Simulation summary

Li2BaS2 (space group I4/mmm) was studied in PET-OMat-S (machine-learned potential), where its formation energy from the elements equals -1.62 eV atom⁻¹. Within DFT (PBEsol), Ag₃AsSe₄ (space group P4̄3m) is found to have a formation energy from the elements of 0.01 eV atom⁻¹. nickel monosilicide (space group Fm3̄m) was studied in PET-OMat-S (machine-learned potential), where its formation energy from the elements equals 0.03 eV atom⁻¹. As measured, NiSi (Pnma) has a formation enthalpy of -20.5 kcal/mol (298 K, listed as formation energy). Within WC, Mo2SiGe (space group Cmmm) (remark: doubtful: it includes the strain energy of another functional's geometry) is found to have a formation energy from the elements of 0.05 eV atom⁻¹. ordered HgS₀.₂₅Se₀.₂₅Te₀.₅ (space group Amm2) was studied in PET-OMat-S (machine-learned potential), where its formation energy from the elements equals -0.14 eV atom⁻¹. CsNaSn2Sb2 (space group P-3m1) was studied in DFT (PBEsol), where its formation energy from the elements equals -0.26 eV atom⁻¹. calcium selenate (space group I4₁/amd) was studied in r2SCAN+rVV10, where its formation energy from the elements equals -1.87 eV atom⁻¹. Measurements on CaSeO4 (phase not stated) find a formation enthalpy of -1120 kJ/mol. Within optB88-vdW, Sr₂In (space group I4/mmm) is found to have a formation energy from the elements of -0.35 eV atom⁻¹. NbW₃CN₃ (space group Amm2) was studied in DFT (PBEsol), where its formation energy from the elements equals -0.56 eV atom⁻¹. Within OFR2, Ag₇TaO₆ (space group R3) is found to have a formation energy from the elements of -0.74 eV atom⁻¹. K₂TiWN₄ (space group I4̄) was studied in DFT (r2SCAN), where its formation energy from the elements equals -0.99 eV atom⁻¹. Within hybrid DFT (HSE06), PbSbNO2 (space group Ima2) is found to have a formation energy from the elements of -0.43 eV atom⁻¹. Within PET-OMAD-S (machine-learned potential), Cd₃BeS₃Te (space group P3m1) is found to have a formation energy from the elements of -0.52 eV atom⁻¹. SrPbSSe (space group P4/mmm) was studied in DFT (PBEsol), where its formation energy from the elements equals -1.33 eV atom⁻¹. CaRuO₄F (space group C2/m) was studied in DFT (PBEsol), where its formation energy from the elements equals -1.72 eV atom⁻¹. Within DFT (PBEsol), ZnGa₃ (space group I4/mmm) is found to have a formation energy from the elements of 0.05 eV atom⁻¹.